Computed values

According to PBEsol on HSE06 geometries, Na on Mg's site next to interstitial H in MgO in Fm-3m (charge -1, spin 1/2, about C3v symmetry, nucleus: Mg with 6 O at 1.98 to 2.12 Å, 3.53 Å from the atom with the most spin, mean of 3 alike) (remark: this charge is never the stable one; the isotropic part lacks core polarization) has a ²⁵Mg isotropic hyperfine coupling constant of -1.71 MHz and a ²⁵Mg axial hyperfine parameter b (A∥ = a + 2b) of -0.19 MHz.